* C1 Ge1 Si2 [No. 8], neutral antisite Ge on the Si sublattice (site 8 of 8), periodic cell with 48 atoms: r2SCAN+SOC density of states within about 0.4 eV of the Fermi level 0.147 states/eV per atom
* Be1 Br4 Cu2 [No. 121]: PET-MAD-S 1.6 (machine-learned potential) lowest optical phonon at the zone centre (negative if imaginary) 51.94 cm⁻¹
* Cl1 K1 Mo1 O5 P1 [No. 129]: DFT-HSE06 theoretical band gap 2.55 eV
* 1T-VSe2 [No. 164], Si atom occupying a Se lattice site, 1 of 18 replaced: rVV10 density of states within about 0.4 eV of the Fermi level 0.688 states/eV per atom, spin polarisation near the Fermi level 11.12 %, net spin moment of the cell 5.045 μB, largest spin moment on one atom 0.969 μB